compound	symmetry	case	functional	remark	conduction-band effective mass [mₑ]
double perovskite Ba2NbO6Y	-	+1.5% isotropic strain within the (001) plane	PBE	doubtful	0.71
MgO3Si	R32	uniaxially strained by +2.4% along [1-100], zero transverse strain	PBEsol+D3	-	0.35
ordered CuGa0.5In0.5O2	P-3m1	-	PBEsol	-	0.48
ordered NaTa0.5Nb0.5O3	R3	-	PBEsol	-	0.65